First-principles data

α-cristobalite SiO2(101) with 4.9 single silanols per nm², band of the symmetric C-H stretch of CH3 bonded to O (one mode per cell) at the reacting site after the step O-H* + SiMe3(OMe) → O-SiMe2(OMe)* + CH4, 1.6 nm² cell by r²SCAN+rVV10 (remark: not checked against measurements; the product may have lower forms) => integrated IR absorption intensity per cell, polarised along the surface normal 19 km/mol